First-principles data

PBEsol+DMFT predicts that V2SSe3 [Pmm2, no. 25] (same cell size and shape as Mo2SSe3) has a calculated bandgap energy of 0.0 eV.